Computed values

CuAu-ordered Ga₀.₅Al₀.₅As (P4̄m2), at 8 GPa by GLLB-SC → calculated E_g 2.13 eV
In5Sb3Se3 (Pmm2) by PBE0 → calculated E_g 1.14 eV
Rb4PdPtH4 (Cmmm) by SCAN0 → calculated E_g 2.60 eV
monoclinic HgTl₂PbCl₄ (C2/m), -3% biaxial strain in the (100) plane by r2SCAN0 → calculated E_g 3.22 eV
ilmenite-type zinc metagermanate (R3̄), +3% biaxial strain in the (11-20) plane, other dimensions held by r2SCAN+D3(BJ) → calculated E_g 2.73 eV
hexagonal zinc(II) oxide (P6₃mc), +0.5% biaxial strain in the (11-20) plane by r2SCAN+D4 → calculated E_g 1.15 eV; vs experiment: unstrained ZnO (phase not stated): band gap = 3.37 eV (intrinsic ZnO)
orthorhombic B₃P₂Sb (Imm2), +2.4% uniaxial strain along [100] by HLE16 → calculated E_g 1.10 eV
tetragonal In₄GaAs₄Sb (I4̄m2), +0.75% biaxial strain in the (001) plane by HSE06 → calculated E_g 0.20 eV
Zn2HfSnO6 (R3) by r²SCAN → calculated E_g 3.08 eV
tetragonal KBSiS₄ (I4̄) by LDA → calculated E_g 3.37 eV
rhombohedral Mn₃HgS₂Se₂ (R3m) by r²SCAN (remark: not the ground state; doubtful: the gap is so narrow that the bands may be crossed or inverted) → calculated E_g 0.07 eV
monoclinic FrAgCu₂Se₂ (C2/m), -1% biaxial strain in the (010) plane by PBEsol+SOC → calculated E_g 1.55 eV
monoclinic Ba₄SiGeS₄Se₄ (Pm) by HSE06 → calculated E_g 3.17 eV
tetragonal Ta₄N₃ (I4/mmm), +2.4% uniaxial strain along [001], other dimensions held by HSE06 → calculated E_g 0.00 eV
tetragonal V₃Se₂ (I4/mmm), on the lattice of Nb3Se2 by r2SCAN+rVV10 → calculated E_g 0.00 eV
orthorhombic ZnBiI (Cmcm) by HSE06+D3(BJ) → calculated E_g 0.55 eV
monoclinic TiSn₂Se₆ (C2/m) by r2SCAN+rVV10 (remark: doubtful: the gap is so narrow that the bands may be crossed or inverted) → calculated E_g 0.03 eV
triclinic AsF₄ (P1), at 4.5 GPa by rVV10 → calculated E_g 4.21 eV
orthorhombic AuC₂N₃ (Cmcm), +2.4% biaxial strain in the (001) plane by DD-RSH-CAM (remark: doubtful: the step to a band edge, which was taken from another method's bands, may not hold here) → calculated E_g 4.98 eV
rhombohedral CaMgBiI (R3̄m) by GW (G₀W₀@HSE06) → calculated E_g 2.34 eV
Al3PSb2 (P3m1), +0.8% uniaxial strain along [0001] by mTASK → calculated E_g 1.73 eV
Sr2CdB2O6 (C2/m) by evGW0@r2SCAN → calculated E_g 5.74 eV
orthorhombic In₅NP₃As (Imm2), -3% uniaxial strain along [100] by HISS+SOC → calculated E_g 0.68 eV
trigonal ZrTi₄MoN₆ (P3m1) by HSE06 → calculated E_g 0.00 eV
tetragonal CsRbGeBr₄ (I4mm), +2% biaxial strain in the (110) plane by HSE06 → calculated E_g 1.71 eV
Zn5Se3STe (Cm), +1% biaxial strain in the (001) plane by r2SCAN0 → calculated E_g 2.98 eV
rhombohedral Pb₃Zn₂Se₂Te₃ (R3m), on the lattice of Hg3Zn2Se2Te3 by PBE0 → calculated E_g 1.26 eV
orthorhombic Pb₂HgSTe₂ (Imm2) by revTPSS → calculated E_g 0.00 eV
dehydroxylated pyrophyllite (Al₂Si₄O₁₁), +2.25% biaxial strain in the (001) plane by PBEsol+D3(BJ) → calculated E_g 4.17 eV
tetragonal CaTl₂SnSe₄ (I4̄2m) by PBEsol → calculated E_g 0.48 eV
tetragonal V₃Mn (P4/mmm) by HSE06 → calculated E_g 0.00 eV
rhombohedral Sr₂Au₃Ge (R3̄m), +1.5% biaxial strain in the (0001) plane by r2SCAN-L → calculated E_g 0.00 eV